TASK gives Li8IrO6 in R-3, No. 148 a N(E) within ~0.4 eV of EF of 0.222 states/eV per atom, a spin polarization near EF of -71.23 % and a largest single-site spin moment (m_max) of 0.709 μ_B. r2SCAN predicts that Nb3Cr in Fm-3m, No. 225 has a N(E) within ~0.4 eV of EF of 1.242 states/eV per atom. PBEsol gives Nb3MoCo2Cu2 in P4mm, No. 99 a N(E) within ~0.4 eV of EF of 0.984 states/eV per atom. r2SCAN predicts that Ir2Ni2Cu2AlGa5 in I4mm, No. 107 has a N(E) within ~0.4 eV of EF of 0.290 states/eV per atom and an alloy formation enthalpy from the P4mm parent compounds IrNiCuAl3 and IrNiCuGa3 of 20.59 meV atom⁻¹. r2SCAN predicts that a neutral La antisite on the Ti site (La(Ti)) (site 2 of 3) in LiLa4Ti3O12 in P-1, No. 2 (40-atom cell) has a N(E) within ~0.4 eV of EF of 0.141 states/eV per atom, a spin polarization near EF of 13.03 % and a largest single-site spin moment (m_max) of 0.066 μ_B. PBEsol gives substitutional Ir on the Pt site (Ir(Pt)) in Cu3Au-type CrPt3 (1 in 24) a N(E) within ~0.4 eV of EF of 1.051 states/eV per atom, a spin polarization near EF of 60.02 %, a total magnetization of the cell of 20.47 μ_B and a largest single-site spin moment (m_max) of 2.724 μ_B. HSE06 predicts that substitutional Sc on the Ta site (Sc(Ta)) in TaSi2 in P3212, No. 153 (1 in 9) has a N(E) within ~0.4 eV of EF of 0.218 states/eV per atom. HSEsol gives a neutral Zr antisite on the Ti site (Zr(Ti)) (site 2 of 2) in Hf3Zr3Ti2N8 in Cm, No. 8 (48-atom cell) a N(E) within ~0.4 eV of EF of 0.294 states/eV per atom. HISS gives Ti6Pt7Al16 in Fm-3m, No. 225 a N(E) within ~0.4 eV of EF of 0.216 states/eV per atom. HSE06 gives substitutional Gd on the Ba site (Gd(Ba)) (10-fold site) in BaIrO3 in C2/c, No. 15 (1 in 6) a N(E) within ~0.4 eV of EF of 0.092 states/eV per atom, a spin polarization near EF of -31.78 %, a total magnetization of the cell of 8 μ_B and a largest single-site spin moment (m_max) of 6.957 μ_B. HSE06 gives a neutral vacancy on the In sublattice (V(In)) (next to 4 Ag and 4 In) in Sr3Ag8In3 in C2/m, No. 12 (28-atom cell) a N(E) within ~0.4 eV of EF of 0.396 states/eV per atom. r2SCAN+SOC predicts that a neutral Bi vacancy in PtBi2Se in R-3m (28-atom cell) has a N(E) within ~0.4 eV of EF of 0.469 states/eV per atom. r2SCAN+rVV10 gives a neutral vacancy on the Mo sublattice (V(Mo)) (14-fold site) in TaMo in P4/nmm, No. 129 (32-atom cell) a N(E) within ~0.4 eV of EF of 0.780 states/eV per atom. PBEsol predicts that PdCoGe in P4/nmm has a N(E) within ~0.4 eV of EF of 0.950 states/eV per atom, a spin polarization near EF of -38.90 % and a largest single-site spin moment (m_max) of 0.458 μ_B. LDA predicts that P substituting for Te (site 1 of 2) in Ta2WSe4Te2 in P3m1 (1 in 8) (remark: doubtful: the cells may differ in a second way, such as a distortion that only some of them made, so their differences needn't come from the stated change) has a N(E) within ~0.4 eV of EF of 0.564 states/eV per atom. PBEsol predicts that substitutional Ni on the Fe site (Ni(Fe)) in L12 FePd3 (12.5% Ni) has a N(E) within ~0.4 eV of EF of 1.062 states/eV per atom, a spin polarization near EF of -42.80 % and a largest single-site spin moment (m_max) of 3.310 μ_B.